Computed values

[HSE06 hybrid DFT] Ti2PtNiGe2 (space group R3m): lattice constant a = 4.083 Å, lattice constant c = 20.04 Å, density = 8.520 g/cm³, mean distance to the nearest neighbour = 2.451 Å
[HSE06 hybrid DFT] Bi2S3 (space group P21/m, monoclinic) (remark: doubtful: it relaxed to a cell whose proportions differ from the given one's by over 8%; without LO-TO splitting): highest zone-center phonon frequency = 296 cm-1
[DFT (PBEsol)] Ta10MoW (space group C2/m, monoclinic), -1.5% equibiaxial strain in (001): density of states within about 0.4 eV of the Fermi level = 1.079 states/eV per atom, energy relative to the unstrained cell = 7.317 meV/atom, mean in-plane stress, positive in tension = -4.804 GPa
[TPSSh] La4S2TeSeH4 (space group C2/m, monoclinic): theoretical smallest direct gap = 2.671 eV
[r2SCAN meta-GGA] Hf3RuGa2 (space group P4/mmm): density = 12.12 g/cm³, mean distance to the nearest neighbour = 2.841 Å, lattice constant a = 3.422 Å, lattice constant c = 9.078 Å, mean distance from the Ga site to its 8 nearest neighbours = 2.864 Å
[DFT-LDA] La2AuCu (space group Fm-3m, cubic): density of states within about 0.2 eV of the Fermi level = 0.962 states/eV per atom, mean Fermi velocity = 3.596 10⁵ m/s
[r²SCAN+rVV10] SnGeBi2Te5 (space group R3m, rhombohedral), uniaxial ε_[1-100] = +2.4%, ε_⊥ = 0: lowest optical phonon at the zone centre (negative if imaginary) = 22.41 cm⁻¹
[AM05+SOC] Sc2SbTe (space group P-6m2, hexagonal) (remark: doubtful: it includes the strain energy of another functional's geometry): formation energy = -1.08 eV/atom